ScInN2 (space group R-3m)
functional: DFT-PBEsol
remark: without LO-TO splitting
highest zone-center phonon frequency: 582 cm-1

CdZnS2 (space group P-4m2), -1.2% biaxial strain in the (001) plane
functional: DFT-PBEsol
remark: without LO-TO splitting
highest zone-center phonon frequency: 312 cm-1